DFT results

| Compound | Case | Functional | Remark | Hf 4f7/2 core ionization energy (relative to the vacuum level of the surface with no adsorbate, calibrated using one experimental peak) [eV] |
|---|---|---|---|---|
| clean monoclinic HfO₂(001) surface | surface Hf atom (bonded to 5 O, and to Cl of the adsorbate; 0.8 Å below the adsorbate-free surface's top heavy atom; one of 2 alike) beside reacted SiCl4 (split into Cl3Si (on Hf and O) and Cl (on Hf)), 0.95 nm⁻² coverage | r²SCAN ΔSCF on r²SCAN+rVV10 geometries | its lab check passed, but had no case like this; the surface is metastable, as it has a lower form; includes a rearrangement of the slab; its calibration, in a metal, may not carry over; other products may be lower; less sure for a transition metal in a compound | 21.94 |